Computed values

Q: What does PBE+U give for SrHoMn4O7 [Cmc21]?
A: The volume is 15 Å³ per atom.

Q: What does DFT-PBEsol give for monoclinic Cd2Sn4S3Se3 [#10] ((100) in-plane biaxial strain of +3%)?
A: The lattice constant a is 6.866 Å, the lattice constant b is 4.213 Å, the lattice constant c is 10.16 Å, the density is 5.834 g/cm³, the mean distance to the nearest neighbour is 2.826 Å and the shortest distance from Se to its first shell of neighbours is 2.689 Å.

Task: estimate the DFT (LDA) result for orthorhombic ordered Sn0.5Ge0.5 [#53] ((001) in-plane biaxial strain of +1%).
Answer: density of states within about 0.2 eV of the Fermi level 0.113 states/eV per atom

Q: What does DFT-HSE06 give for BaPbAl4Te8 [P422]?
A: The computed band gap is 2.2 eV.

Task: estimate the SevenNet-0 (machine-learned potential) result for tetragonal CaNaO2 [#123] (remark: without LO-TO splitting).
Answer: highest zone-center phonon 312 cm⁻¹

Q: What does rSCAN give for a 2D form of HfSSe (in-plane strain: +0.75%, biaxial) (remark: doubtful)?
A: The ionization energy is 6.2 eV.

Task: estimate the DFT-PBE result for tetragonal MnOsAl4 [#123].
Answer: lattice constant a 4.332 Å and lattice constant c 5.407 Å

Q: What does PBE+D3(BJ) give for trigonal Mo3ReS6Se2 [#156] (shear strain of +1.5% between the [1-100] and [11-20] directions)?
A: The density of states within about 0.4 eV of the Fermi level is 0.217 states/eV per atom, the energy relative to the unstrained cell is 0.982 meV/atom and the shear stress is 1.199 GPa.

Q: What does PBE0@PBE give for cubic Rb2KInF6?
A: The computed smallest direct gap is 8.578 eV.

Task: estimate the PET-OMat-S (machine-learned potential) result for GeSb2S2Te2 [I-4m2].
Answer: volume 27 Å³ per atom

Task: estimate the PET-MAD-S 1.6 (machine-learned potential) result for cubic SrBi3 [#221].
Answer: longitudinal speed of sound in a polycrystal 2.510 km/s, transverse speed of sound in a polycrystal 1.010 km/s and elastic Debye temperature 107.1 K

Task: estimate the r²SCAN+D3(BJ) result for trigonal PbGeCS [#156] (remark: doubtful).
Answer: density of states within about 0.2 eV of the Fermi level 0.067 states/eV per atom

Q: What does DFT-PBEsol give for monoclinic Sc5GaN6 [#10]?
A: The mean distance from the Ga site to its 6 nearest neighbours is 2.198 Å.

Q: What does r²SCAN+D3(BJ) give for rhombohedral antimony trisulfide [#166] ((0001) in-plane biaxial strain of +1.2%)?
A: The energy relative to the unstrained cell is 2.420 meV/atom and the mean in-plane stress, positive in tension is 1.343 GPa.

Task: estimate the DFT (LDA) result for cubic AlCNi3 [#221].
Answer: density of states within about 0.2 eV of the Fermi level 0.389 states/eV per atom

Task: estimate the PBE+D3(BJ) result for trigonal CuBiSbCl [#156].
Answer: computed band gap 0.5 eV